Simulation summary

At the BEEF-vdW level, C24H12Cl4N4O2S8 (P-1) (at 1.5 GPa) shows a density of states N(E) averaged over approximately E<sub>F</sub> ± 0.4 eV of 0.075 states/eV per atom.
At the r2SCAN+SOC level, Zr<sub>2</sub>PtSiGe (I4/m) shows a density of states N(E) averaged over approximately E<sub>F</sub> ± 0.4 eV of 0.427 states/eV per atom.
According to PBEsol+SOC, AuSbAs (P213) (at 4 GPa) has a density of states N(E) averaged over approximately E<sub>F</sub> ± 0.4 eV of 0.385 states/eV per atom.
According to GGA-PBEsol, Ta<sub>2</sub>TiO<sub>6</sub> (C2/m) (C2/m-ordered, unlike-pair fraction 67%) has a density of states N(E) averaged over approximately E<sub>F</sub> ± 0.4 eV of 0.479 states/eV per atom, a spin polarisation near the Fermi level of 4.91 % and a highest spin moment of any atom of 0.446 μ_B.
At the MS-B86bl level, Ir<sub>2</sub>Co<sub>8</sub>NiPt (C2) shows a density of states N(E) averaged over approximately E<sub>F</sub> ± 0.4 eV of 0.987 states/eV per atom, a spin polarisation near the Fermi level of -41.80 % and a highest spin moment of any atom of 1.906 μ_B.
At the HSE level, Ti2NbMoSe8 (Cm) (+1% biaxial strain in the (100) plane) shows a density of states N(E) averaged over approximately E<sub>F</sub> ± 0.4 eV of 0.177 states/eV per atom, a spin polarisation near the Fermi level of 11.99 % and a highest spin moment of any atom of 0.521 μ_B.
At the DFT-LDA level, Co<sub>6</sub>PtGe<sub>4</sub> (P3m1) shows a density of states N(E) averaged over approximately E<sub>F</sub> ± 0.4 eV of 1.151 states/eV per atom, a spin polarisation near the Fermi level of -28.83 % and a highest spin moment of any atom of 1.148 μ_B.
At the r²SCAN level, Fe5PdNi6 (Cmmm) (-4.5% uniaxial strain along [100], other dimensions held) shows a density of states N(E) averaged over approximately E<sub>F</sub> ± 0.4 eV of 0.615 states/eV per atom, a spin polarisation near the Fermi level of -55.97 % and a highest spin moment of any atom of 2.942 μ_B.